Simulation summary

Hf2Mo3Si in P63/mmc by hybrid DFT (HSE06) => density of states within about 0.4 eV of the Fermi level 0.575 states/eV per atom
Ge4 N3 Sc10 in I4/mmm, no. 139 by optB88-vdW => density of states within about 0.4 eV of the Fermi level 0.626 states/eV per atom